formula, space group, case, theory, remark, result, experiment
Cr8AlIn, P-1, -, PBEsol, not the ground state; doubtful: it relaxed to a cell whose proportions differ from the given one's by over 8%, volume per atom 12.2 Å³/atom, -
MoGe, P4/nmm, -, r2SCAN, -, compression modulus 199 GPa, -
MgV2S4, C2/m, in the MgV2Se4 lattice, SevenNet-l3i5 (machine-learned potential), without LO-TO splitting, ω_max(Γ) 322 cm⁻¹, -
CaPdIn5, P4/mmm, -, r2SCAN+SOC, -, volume per atom 23.7 Å³/atom, -
RhLiCu4, F-43m, -, HISS, -, ν (Hill average) 0.303; aggregate compressional wave velocity VP 4.828 km/s; aggregate shear-wave velocity VS 2.568 km/s; ΘD (elastic) 364.7 K, -
HfPS, P4/nmm, -, SG4, -, elastic stiffness c33 217.5 GPa; elastic stiffness c44 71.91 GPa; ν (Hill average) 0.303; aggregate compressional wave velocity VP 5.187 km/s; aggregate shear-wave velocity VS 2.756 km/s; ΘD (elastic) 364.8 K, -
CoAg2Cu, P4/mmm, -, WC, -, computed band gap 0.00 eV, -
spinel GeSi2N4, -, pressurized to 7.5 GPa, PBEsol, without LO-TO splitting, ω_max(Γ) 961 cm⁻¹, -
MgSc4Zr, P4/mmm, -, vdW-DF2, -, volume per atom 24.4 Å³/atom, -
GaBP2, P3m1, uniaxial [1-100] strain of +2%, MS-PBEl, -, volume per atom 16.0 Å³/atom, -
CaAg2, C2/m, -, OFR2, -, electronic density of states near the Fermi level (within about 0.4 eV) 0.387 states/eV per atom, -
gallia, R3m, -, DD-r2SCANH, -, computed band gap 4.93 eV, "Ga2O3 (β): band gap 4.6 eV (bulk sample, REELS)"